DFT results

According to HSE12s, a (110) slab of Sc$_5$RhAu$_4$ (P4/mmm, no. 123) (7.0 Å film) has a density of electronic states g(E) within roughly 0.2 eV on either side of the Fermi level of 0.606 states/eV per atom.